Simulation summary

Within HSEsol, GaInCdSe<sub>2</sub>Te<sub>2</sub> (space group C2, no. 5) (under 1 GPa pressure) is found to have a calculated min. direct gap of 1.787 eV.
Within HSE06, NaRbKAs (space group F-43m) is found to have a calculated min. direct gap of 0.539 eV.